compound, symmetry, case, functional, remark, result, measured
15R-silicon carbide, -, "substitutional silver on the silicon site (AgSi) (site 2 of 5), on 1 of 20 sublattice sites", LDA, "doubtful: the moment doesn't fit the electron count, so bands are partly filled on this k-mesh", calculated widest gap near the Fermi level 0.578 eV; calculated gap between filled and empty levels 0.000 eV, "undoped SiC (15R, R3m): band gap = 3.0 eV (indirect)"
Ag6P2TeS7, Pm, -, PET-OMat-S (machine-learned potential), -, bulk modulus 42 GPa, -
Ti2Ag, I4/mmm, "Fe substituting for Ti, 1 in 18", PET-OMat-S (machine-learned potential), -, substitution energy 0.94 eV, -
V4AuCuC2, P-6m2, -, PET-OMAD-S (machine-learned potential), -, shear modulus (Hill average) 79.13 GPa; Young's modulus (Hill average) 208.3 GPa; elastic constant C11 301.9 GPa; elastic constant C12 141.0 GPa; elastic constant C13 127.0 GPa; elastic constant C33 306.2 GPa, -